Calculated properties

Co3Ag3Cu (Cm, #8) was studied in MACE-MPA-0 (machine-learned potential), where its Hill shear modulus equals 34.56 GPa, its Young's modulus (Voigt–Reuss–Hill average) equals 94.70 GPa, its ν_VRH equals 0.370, its speed of sound (longitudinal, polycrystalline) equals 4.237 km s⁻¹, its v_t (polycrystal) equals 1.925 km s⁻¹ and its Θ_D (elastic) equals 265.9 K.
Within PET-OMat-S (machine-learned potential), Tl8Al (I4/mmm, #139) is found to have a volume of 30.0 Å³ per atom.
Within HSE, Mn4Pt2ZnCu (C222) is found to have a volume of 14.8 Å³ per atom.
CrAu3 (P63/mmc, #194) (spins up-up-down-down) was studied in rMS-RPBEl, where its mean density of states in a window of roughly ±0.4 eV centred on E_F equals 0.438 states/eV per atom, its maximum spin magnetic moment on a single atom equals 3.799 μ_B and its ΔE relative to the FM-initialised state equals -81.59 meV per Cr atom.
Hg2Sn2S3Te (P4mm, #99) was studied in GGA-PBEsol, where its volume equals 24.1 Å³ per atom.
Within DFT-LDA, Sn2GeSeTe2 (P3m1, #156) is found to have a harmonic mean of the directional hole effective masses of 0.289 mₑ.
PbBi2HfO6 (R3) was studied in MACE-MPA-0+D3(BJ) (machine-learned potential), where its volume equals 15.7 Å³ per atom.
Mo2Pt2Se5Te3 (P3m1) was studied in rVV10 (remark: without LO-TO splitting), where its top zone-centre optical mode equals 233 cm-1.
AlPGeS (P3m1, #156) (on the lattice of AlPSiS) was studied in rSCAN, where its effective mass of electrons equals 0.50 mₑ.
AuAg4CuSn4 (Pm) (+0.5% biaxial strain in the (100) plane) was studied in GGA-PBEsol, where its largest Ag–ligand distance in the first coordination shell equals 3.498 Å and its strain perpendicular to the (100) plane equals -0.794 %.
Pu2Rh2In (P4/mbm, #127) (+2.4% uniaxial strain along [100]) was studied in HISS, where its calculated band gap E_g equals 0.00 eV.
HfMo6P4 (P-6m2, #187) (at 1.5 GPa) was studied in MACE-MPA-0 (machine-learned potential), where its volume equals 14.4 Å³ per atom.
Within HSE, NdCu2BiO2Se2 (P4mm, #99) (remark: doubtful) is found to have a calculated band gap E_g of 1.35 eV.
Within HSE, LaAuO2 (Pnnm, #58) is found to have an effective mass of electrons of 0.38 mₑ.
TaMnNiRh (I-4m2) (+1.5% uniaxial strain along [001]) was studied in PET-OMat-S (machine-learned potential), where its volume equals 13.9 Å³ per atom.
Ba3SnO4 (Amm2, #38) was studied in HSE06+BSE, where its optical reflectivity at a wavelength of 589 nm equals 18.34 % and its refractive index n (λ = 589 nm) equals 2.498.